First-principles data

IrLiO3 (space group Pmma) by r²SCAN -> volume 10.3 Å³/atom
BiAg3Se3 (space group R3c) by HSE06 -> theoretical lowest direct bandgap 1.72 eV, theoretical electronic band gap E_g with SOC included 0.90 eV
Cs3YTe3 (space group C2/m) by r²SCAN -> volume 54.2 Å³/atom
AuV15C8 (space group Cm) by r²SCAN -> D_calc 6.66 g/cm3, decomposition energy ΔE_d (compound minus competing phases) 130 meV atom⁻¹, cohesive energy per atom 6.03 eV per atom, density of states at the Fermi level 0.42 per eV per atom
Pb3Te2Br2 (space group R-3m) by HSE06 -> theoretical band-gap energy 1.73 eV
Al2BeSiN4 (space group Pmn2_1) by r²SCAN -> volume 9.4 Å³/atom
Ge31B (space group I-43m), NSP calculation by r²SCAN -> volume 22.1 Å³/atom
Ga3Mn2 (space group I4/mmm), (001) face by r²SCAN -> E_surf 0.82 J m⁻²
ordered MgTe0.5Se0.5 (space group R3m), (11-20) face by r2SCAN+rVV10 -> E_surf 0.49 J m⁻²
Ta3Zr2Ge4 (space group Pnma), (010) face by r²SCAN -> E_surf 1.70 J m⁻²
HgAg2SiSeS3 (space group Pc) by r²SCAN -> magnetic moment 0.00 Bohr magnetons per atom
Mo4Gd4O11 (space group Pbam), (120) face by r²SCAN (remark: may be polar) -> E_surf 1.82 J m⁻²
Bi4CaO8 (space group P-1) by r²SCAN -> volume 17.1 Å³/atom
Au3K3Sb2 (space group R-3m) by r²SCAN -> magnetic moment 0.00 Bohr magnetons per atom
Ba3SiS5 (space group Pnma) by r²SCAN -> ΔH_f -2.03 eV per atom
wurtz-stannite CdLi2GeS4 by HSE06 -> lowest formation energy of an A_B + B_A antisite defect pair 0.30 eV
TaZnO4 (space group P-1) by r2SCAN+rVV10 -> D_calc 7.27 g/cm3, decomposition energy ΔE_d (compound minus competing phases) 125 meV atom⁻¹, cohesive energy per atom 5.82 eV per atom
MgSiSb2 (space group I-42d) by r2SCAN+rVV10 -> ΔH_f -0.10 eV per atom
GaSc6S4 (space group Cmcm) by r2SCAN+rVV10 -> volume 18.7 Å³/atom
Cs3As5O9 (space group P31m) by r²SCAN -> D_calc 3.94 g/cm3, decomposition energy ΔE_d (compound minus competing phases) -24 meV atom⁻¹, cohesive energy per atom 3.98 eV per atom
IrYbSb (space group Pnma) by r²SCAN (remark: the magnetic order is undecided) -> maximum local magnetic moment 0.28 μB, magnetization 0.05 T, spin polarization ratio at the Fermi energy (absolute value) 64 %, min(E_non-FM) − E_FM 0.0 meV per magnetic atom
InMg2CuSe4 (space group Cm) by HSE06 with spin-orbit coupling where it matters, at 300 K -> hole density-of-states effective mass (HSE06) 1.53 m0
Sr2LiGe2 (space group C2/m) by r²SCAN -> bulk modulus 37 GPa
antiperovskite SnCa3O (space group Pm-3m), (210) face by r2SCAN+rVV10 -> E_surf 1.23 J m⁻²
SnInSe3 (space group P-31m) by HSE06+D3 -> theoretical lowest direct bandgap 1.35 eV, theoretical electronic band gap E_g with SOC included 0.64 eV, D_calc 5.95 g/cm3, decomposition energy ΔE_d (compound minus competing phases) 92 meV atom⁻¹
Rh2NiHf (space group P4/mmm) by r²SCAN -> volume 14.3 Å³/atom
W23AgN48 (space group C2) by r²SCAN -> ΔH_f -0.15 eV per atom
ordered Ta0.5Nb1.5Se (space group C2/m) by r²SCAN -> bulk modulus 132 GPa
In3AlO6 (space group R-3) by derived from HSE06, and from the study of doping limits (r2SCAN, against HSE06's band edges) -> separation of the n-type and p-type Fermi-level pinning energies 3.78 eV
In32PtAs7P24 (space group Cmm2), (011) face by r2SCAN+rVV10 -> E_surf 0.98 J m⁻²
HgWTi2 (space group P4/mmm) by r²SCAN -> bulk modulus 151 GPa
theta-CuAl2 (space group I4/mcm) by r²SCAN -> signed spin polarisation of the current (majority +, minority −) 0.00 %, minimum plasma frequency over all directions 8.38 eV, largest principal plasma frequency 8.98 eV, resistivity–mean free path product 7.9 10⁻¹⁶ Ω m², ρ × λ (best axis) 7.0 10⁻¹⁶ Ω m², worst-axis ρλ product 8.5 10⁻¹⁶ Ω m²